Computed values

HSEsol predicts that CuHg2BSe2S2 (space group P1) (remark: doubtful: it includes the strain energy of another functional's geometry) has a ΔH_mix relative to CuHg₂BS₄ (I4̄) and CuHg₂BSe₄ (I4̄) of 0.849 meV/atom.